formula, case, functional, remark, theoretical mean energy of the third-lowest minority-spin impurity band in the gap (above the valence band edge) [eV], theoretical bottom of the third-lowest minority-spin impurity band in the gap (above the valence band edge) [eV], theoretical top of the third-lowest minority-spin impurity band in the gap (above the valence band edge) [eV], filling of the third-lowest minority-spin impurity band in the gap [%], share on Cd of the third-lowest minority-spin impurity band in the gap [%], share on Cd's neighbors of the third-lowest minority-spin impurity band in the gap [%]
4H-SiC (P63mc) with Cd on 2.78% of the Si sites (1.3×10²¹ cm⁻³), "periodic array of neutral dopants, site beside 4 C (hexagonal), at the undoped r2SCAN lattice, site symmetry 3m, no spin-orbit coupling", LAK on r²SCAN geometries, "not checked against measurements; another form is close in energy, and other methods may prefer it; the valence band edge is ill-defined", 0.940, 0.72, 1.12, 0.0, 19, 42